BaO<sub>6</sub>SrZr<sub>2</sub> (#225)
functional: DFT-PBE
electron effective mass: 0.49 m_e

Ca<sub>3</sub>SeSi (#74), (001) biaxial strain, ε = -2%
functional: DFT-PBEsol
electron effective mass: 0.55 m_e

AlGaO<sub>3</sub> (#160)
functional: r2SCAN+D3(BJ)
electron effective mass: 0.33 m_e

BrCl<sub>2</sub>Cs<sub>3</sub>IK (#123), [001]–[100] shear strain: +4.5%
functional: DFT (LDA)
electron effective mass: 0.44 m_e